{"compound": "ordered AlSe0.5S0.5", "system": "freestanding sheet, 2L, parallel, top-layer Se over bottom-layer S", "method": "r2SCAN+D3(BJ)", "electron affinity χ [eV]": 3.96}
{"compound": "MoTe2", "system": "freestanding sheet, 180°-twisted bilayer with Te in the hollow position", "method": "DFT (r2SCAN)", "electron affinity χ [eV]": 3.82}
{"compound": "Bi2Te3", "system": "freestanding sheet, bilayer, 0° twist, Te over deeper-lying Te", "method": "PBE+D3(BJ)", "electron affinity χ [eV]": 4.41}
{"compound": "SnSSe", "system": "sheet, two layers, turned 180°, S over Se", "method": "r2SCAN+D3(BJ)", "remark": "doubtful", "electron affinity χ [eV]": 5.07}
{"compound": "ordered In0.5Ga0.5Te", "system": "freestanding sheet, bilayer, one layer rotated by 180°, Te directly above In", "method": "SCAN", "remark": "doubtful", "electron affinity χ [eV]": 4.36}
{"compound": "CaCl2", "system": "sheet, two layers, turned 180°, Cl over Cl", "method": "r2SCAN+D3(BJ)", "electron affinity χ [eV]": 2.29}
{"compound": "ordered GaSe0.5S0.5", "system": "freestanding sheet, bilayer, one layer rotated by 180°, S directly above Ga", "method": "HSE06@PBE", "remark": "doubtful", "electron affinity χ [eV]": 3.40}
{"compound": "ordered InTe0.5Se0.5", "system": "freestanding sheet, two stacked monolayers, same orientation, selenium over hollow sites", "method": "hybrid DFT (HSE06)", "remark": "doubtful", "electron affinity χ [eV]": 3.97}